Simulation summary

CH3F on a (2×2)-O overlayer at hcp hollows on Ru(0001), θ_O = 1/4 ML, coverage 0.99 per nm², intact by vdW-DF2 (remark: not checked against measurements) -> adsorption energy (negative if bound) -0.44 eV
Hf(NEtMe)4 adsorbed on β-Si3N4(0001) with 6.0 OH and 6.0 NH per nm², coverage 0.67 per nm², intact by rev-vdW-DF2//r2SCAN+rVV10 (remark: not checked against measurements; the surface is metastable, as it has a lower form; at best metastable, as a reacted form is lower in r2SCAN+rVV10) -> adsorption energy (negative if bound) -0.93 eV
atomic I adsorbed on hydroxylated α-Al2O3(0001), with 15.3 bridging OH per nm², coverage 0.73 per nm² by rev-vdW-DF2//r2SCAN+rVV10 (remark: not checked against measurements) -> adsorption energy (negative if bound) -0.88 eV, adsorption energy (against half a free I2 molecule) 0.24 eV
SiMe4 adsorbed on Si(111), with one H on each top Si atom, coverage 0.87 per nm², intact by ωB97M-V//r2SCAN+rVV10 (remark: not checked against measurements) -> adsorption energy (negative if bound) -0.34 eV
Hf(OEt)4 adsorbed on α-cristobalite SiO2(101) with 2.4 OSiMe3 and 2.4 OH per nm², coverage 0.61 per nm², intact by rev-vdW-DF2//r2SCAN+rVV10 (remark: not checked against measurements; one of several forms of this termination; counts from the monomer, though the vapour can be largely dimers) -> adsorption energy (negative if bound) -0.87 eV
ZrCl4 adsorbed on bare GaN(10-10), coverage 1.01 per nm², intact by r2SCAN+rVV10 (remark: not checked against measurements) -> adsorption energy (negative if bound) -4.14 eV
HNMe2 adsorbed on bare Ge(100), with buckled dimers (p(2×2)), coverage 0.78 per nm², intact by RPBE-D3//r2SCAN+rVV10 (remark: the same calculation in r2SCAN+rVV10 missed its lab check) -> adsorption energy (negative if bound) -1.20 eV
SiH4* on Ni(111) by r2SCAN+rVV10//rev-vdW-DF2 (remark: the same calculation in rev-vdW-DF2 missed its lab check; some starts fell apart, so it may be short-lived) -> adsorption energy (negative if bound) -2.15 eV
Al(CH3CH(CH2)CH3)2I adsorbate on the aluminum-terminated (110) face of gamma-TiAl by RPBE//rev-vdW-DF2 (remark: the same calculation in rev-vdW-DF2 missed its lab check; some starts fell apart, so it may be short-lived) -> adsorption energy (negative if bound) -0.07 eV, formation energy (against Al(s), CH4(g), HI(g) and H2(g)) 5.27 eV
SiH4 adsorbed on a free monolayer of MoS2, coverage 0.72 per nm², intact by RPA@PBEsol//r2SCAN+rVV10 (remark: not checked against measurements) -> adsorption energy (negative if bound) -0.15 eV
Zr(NMe2)4 adsorbed on Mo(110), with half a layer of O in threefold hollows (2×1), coverage 0.89 per nm², intact by r2SCAN+rVV10 (remark: not checked against measurements; partly dissociated, with a bond stretched by over 18%) -> adsorption energy (negative if bound) -3.42 eV
single Cl atom bound to the Si-terminated tetragonal MoSi2(112) slab already carrying 9.7 O adatoms per nm², 1.24 nm² cell by RPBE//rev-vdW-DF2 (remark: the same calculation in rev-vdW-DF2 missed its lab check on clean surfaces; the surface itself rearranges; the layer rearranges into a lower form than its reference; the layer has a lower arrangement that the search missed; the search may have missed a lower arrangement of the layer; may include a further rebuilding of the surface) -> adsorption energy (negative if bound) -3.30 eV, change in adsorption energy from the clean surface (positive if weaker) 0.16 eV